Within r²SCAN, $\mathrm{C_{O}}$–$\mathrm{Sn_{Hf}}$ in monoclinic HfO$_2$ in No. 14 (O sublattice position coordinated by 3 Hf atoms, mean separation 2.08 Å, total spin magnetization 1 μB (charge state +3), 0 μB (charge state +2)) (remark: it has rearranged away from the named sites; one charge is never the lowest (negative U); such energies were too low in their lab check) is found to have a vertical luminescence energy for conduction-band electron capture, initial defect charge +3 of 1.81 eV and an optical ionization energy (vertical) for electron detrapping from charge +2 of 4.22 eV. Within r2SCAN+rVV10, the reaction O-Ni(dmamp)* + H2O → O-Ni(OH)* + Hdmamp (co-reactant's ligand exchange; following O-H* + Ni(dmamp)2 → O-Ni(dmamp)* + Hdmamp; the grafted Ni is bonded to one O and one OH of the surface; dmamp = 1-dimethylamino-2-methyl-2-propoxo) on silanol-terminated SiO$_2$(101) in the α-cristobalite structure, α$_{OH}$ = 4.9 OH/nm² (single silanols only) (1.63 nm² surface cell) (remark: the reference surface isn't in its lowest form; the reference surface relaxed to a lower form) is found to have an interatomic distance of the newly created Ni-O bond in the reaction product of 1.79 Å.